Computed values

Formula & Space group & Case & Functional & Remark & Result & measured \\
\hline
BiN$_2$F$_5$ & Immm & on the lattice of SbN2F5 & evGW@r²SCAN & - & calculated min. direct gap 8.336 eV & - \\
Al$_2$SSe$_2$ & I4$_1$md & at 4 GPa & AM05 & - & calculated min. direct gap 2.423 eV & - \\
As$_4$SnS$_8$ & F$\bar{4}$3m & at 4.5 GPa & DD-r²SCANH & - & calculated min. direct gap 1.992 eV; median energy of optical excitations 4.370 eV & - \\
CdPb$_3$SeTe$_3$ & Cm & +1% biaxial strain in the (001) plane & HSE & - & calculated min. direct gap 1.278 eV & - \\
InAl4P4Sb & R3m & +3% biaxial strain in the (0001) plane & r²SCAN-L & - & calculated min. direct gap 0.874 eV & - \\
PdBaCl$_6$ & R$\bar{3}$m & - & M05-2X & doubtful: the run may have ended in a false, metastable or unconverged electronic or spin state & calculated min. direct gap 4.386 eV & - \\
Bi$_2$Ca$_2$RbCs & P4mm & - & HSE & - & calculated min. direct gap 1.581 eV; harmonic mean of the directional hole effective masses 1.956 m_0 & - \\
Pb$_3$BaO$_4$ & Cmmm & - & PBEsol+D3(BJ) & - & calculated min. direct gap 0.251 eV & - \\
Pb2LiCuS2F2 & P-4m2 & -3.6% biaxial strain in the (001) plane & r²SCAN & - & calculated min. direct gap 1.771 eV & - \\
PbLa$_2$I$_2$ & R$\bar{3}$m & +1% biaxial strain in the (001) plane, other dimensions held & GW (G0W0 from r²SCAN) & - & calculated min. direct gap 0.997 eV; median energy of optical excitations 2.650 eV & - \\
BaYSe2F & P4/mmm & - & HSE & - & calculated min. direct gap 2.695 eV; Hill-averaged shear modulus G$_H$ 33.23 GPa; E$_{VRH}$ 83.88 GPa; c$_{11}$ 123.4 GPa; c$_{12}$ 31.31 GPa; c$_{13}$ 16.75 GPa & - \\
AlGaAs$_2$ & P3m1 & on the lattice of GaAlP2 & evGW0@r²SCAN & - & calculated min. direct gap 2.245 eV & - \\
ZnAlSbSe & R3m & - & HSE & - & calculated min. direct gap 0.954 eV; harmonic mean of the directional hole effective masses 0.226 m_0 & - \\
PtZnO$_3$ & Cmmm & - & DFT-LDA & doubtful: the gap is so narrow that the bands may be crossed or inverted & calculated min. direct gap 0.425 eV & - \\
Na$_2$HPSe$_4$ & P1 & on the lattice of Cu2HPSe4 & PBEsol+D3(BJ) & - & calculated min. direct gap 1.636 eV & - \\
InAuMg$_2$S$_4$ & I$\bar{4}$2m & +3% biaxial strain in the (001) plane, other dimensions held & DFT-LDA & - & calculated min. direct gap 1.019 eV & - \\
lithium hexafluorostannate & P$\bar{3}$1m & - & r²SCAN0 & - & calculated min. direct gap 8.969 eV & - \\
NiMoF6 & R-3 & - & r²SCAN & - & calculated min. direct gap 0.638 eV & - \\
dialuminum tritelluride & I4$_1$md & - & LMBJ & - & calculated min. direct gap 2.366 eV & Al2Te3 (wurtzite, P63mc): optical gap = 2.2 eV (300 K) \\
Cd$_2$Pb$_2$SSe$_3$ & Cm & - & sX-LDA & - & calculated min. direct gap 1.108 eV & - \\
C$_6$H$_6$IN & P2$_1$/m & - & HISS & - & calculated min. direct gap 5.091 eV; harmonic mean of the directional hole effective masses 2.972 m_0 & - \\
Sc6AsN5 & P31m & -0.5% biaxial strain in the (0001) plane & HSE & - & calculated min. direct gap 2.753 eV; strain energy 0.355 meV/atom; mean in-plane normal stress in the tension-positive convention -0.751 GPa & - \\
gamma-CsPbI3 & Pnma & - & B1WC & - & calculated min. direct gap 3.330 eV & - \\
Cd4SSeTe2 & P-4m2 & - & SCAN0 & - & calculated min. direct gap 2.250 eV & - \\